Simulation summary

We ran LAK on r2SCAN geometries on an In atom (bonded to 5 O; 3.05 Å from the defect) at an O vacancy (charge +2; the missing O was bonded to 1 In, 1 Ga and 1 Zn; nearest metals In at 2.3 Å, Zn at 2.4 Å, Ga at 2.8 Å, In at 3.1 Å and Ga at 3.4 Å) in InGaZnO$_{4}$ (amorphous, low density, 5.24 g/cm³) (remark: such values missed their lab check, which had only other elements; a learned potential made the glass) and found that its quadrupole coupling constant C_Q of ¹¹⁵In is 180 MHz.